{"formula": "cubic ZrAg2In", "sg": "F-43m, no. 216", "xc": "SCAN", "formation energy per atom [eV/atom]": -0.1}
{"formula": "triclinic BeCdGeS3O", "sg": "P1, no. 1", "case": "under biaxial strain of +2% in the (010) plane", "xc": "MACE-MPA-0 (machine-learned potential)", "V/N [Å3/atom]": 20}
{"formula": "monoclinic La2YF3At6", "sg": "Cm, no. 8", "xc": "PET-MAD-S 1.6+D3(BJ) (machine-learned potential)", "bulk modulus [GPa]": 26}
{"formula": "cubic MgLaCu2", "sg": "Fm-3m, no. 225", "xc": "optB88-vdW", "min. optical phonon freq. at Γ (imag. as negative) [cm^-1]": 49.66}
{"formula": "orthorhombic ZrHfNiSi3", "sg": "Amm2, no. 38", "xc": "DFT-PBEsol", "θ_D from elastic constants [K]": 388.6}
{"formula": "trigonal Hf3S2Se3Te", "sg": "P3m1, no. 156", "xc": "DFT (LDA)", "V/N [Å3/atom]": 23}
{"formula": "hexagonal NbSnS2Se2", "sg": "P-6m2, no. 187", "xc": "PBEsol+DMFT", "largest long-lived d-shell local moment in the paramagnetic state [μB]": 0.283, "maximum equal-time d-shell moment [μB]": 1.700, "ratio of the quasiparticle effective mass to the band mass": 1.161}
{"formula": "tetragonal LaRhZnGe2", "sg": "I-4m2, no. 119", "xc": "DFT-PBEsol", "elastic constant C33 [GPa]": 170.2, "elastic constant C44 [GPa]": 50.22, "polarization-averaged intraband plasma energy [eV]": 3.536, "ω_p (basal plane) [eV]": 3.311, "Drude plasma frequency for light polarized along c [eV]": 3.949, "product of resistivity and electron mean free path, averaged over directions [10⁻¹⁶ Ω m²]": 17.78}